Calculated properties

formula; space group; functional; result
VCa₂BaF₈; P2/m, monoclinic; hybrid DFT (HSE06); calculated least direct gap 3.65 eV
C₁₀H₁₀N₄O₆Zn; P2₁/c, monoclinic; r2SCAN+rVV10; "nearest neighbours (O–H) 0.98 Å; nearest neighbours (C–H) 1.08 Å; nearest neighbours (C–O) 1.24 Å; nearest neighbours (N–N) 1.32 Å; nearest neighbours (C–N) 1.33 Å; nearest neighbours (Zn–N) 2.06 Å"
Y5ScP6; C2/m; DFT (r2SCAN); "shear modulus 64.2 GPa; Young's modulus 156 GPa; Poisson ratio 0.21; density 4.20 g/cm³; hydrostatic bulk modulus 91.1 GPa; universal anisotropy index 0.34"
Y3Au2Al3; P-62m; DFT (r2SCAN); "unscreened plasma energy of free electrons 3.98 eV; least unscreened plasma energy over polarisations 2.80 eV; lowest plasmon 13.72 eV; plasmonic quality −ε1/ε2 at 633 nm 0.64; sunlight absorbed by an opaque piece 35 %; daylight through a 10 nm film 31 %"
CaPdGa4; Cmcm; DFT (r2SCAN); "field gradient Vzz (Ca) 1.86 ×10²¹ V/m²; field gradient's asymmetry (Ca) 0.09; quadrupole coupling size (Ca) 1.84 MHz; highest NQR line (Ca) 0.393 MHz; field gradient Vzz (Pd) 2.25 ×10²¹ V/m²; field gradient's asymmetry (Pd) 0.74"
Ba2ZnIn4Al3; P-4m2; DFT (r2SCAN); states at the Fermi level 0.31 per eV per atom
GaBa₂SbAs; P2₁/m, monoclinic; r2SCAN+rVV10; mean interband ε2 from 800 to 2500 nm 5.9
Ba3GaSb3; Pnma; r2SCAN+rVV10; "band centre from the valence band top (filled shells, Sb 5s) -8.34 eV; electrons per atom (filled shells, Sb 5p) 4.5; band centre from the valence band top (filled shells, Sb 5p) -1.36 eV"